First-principles data

| Formula | Space group | Functional | Remark | Result |
|---|---|---|---|---|
| In5Pt3Cs3 | #187 | r²SCAN | - | least plasma energy over polarisations 0.51 eV; ratio of the second-greatest to the greatest of the three principal plasma energies 1; share of sunlight that a flat surface absorbs 57 %; transmittance of daylight through a film 10 nm thick 44 %; plasmonic quality −ε1/ε2 at 633 nm 0.00; reflectance at 633 nm 44 % |
| Bi3Pt | #204 | Ziman's formula (on r2SCAN's electron-phonon coupling, with PBEsol's spin-orbit correction) | - | rise of the phonon-limited resistivity with temperature at 300 K in r2SCAN, with any correction for spin-orbit coupling 0.340 % per K |
| W2V2BiTbO12 | #4 | Boltzmann equation in r2SCAN+U | - | share of the lattice thermal conductivity that is tunnelling between modes at 300 K by the Boltzmann equation in r2SCAN+U 20.14 %; mean width of the phonons, as a share of their frequency, in r2SCAN+U at 300 K 2.3 % |
| Sr2RuC18H18Br2Cl4 | P-1 | r2SCAN+rVV10 | - | shear modulus 31 GPa; Young's modulus 76 GPa |
| Mn5NiN5 | #12 | r²SCAN | - | volume 9.6 Å³ per atom |
| (10-10) SrClF3 surface | #187 | r²SCAN | - | surface energy 0.32 J/m² |
| Sn3AgPt2Th2Tm | #156 | HSEsol | 4f levels left out | calculated least direct gap 1.08 eV; calculated band gap with spin-orbit coupling 0.41 eV |
| GeWO4 | #198 | r2SCANh, of the electrons alone, at long wavelengths | - | birefringence 0.000; refractive index 1.903 |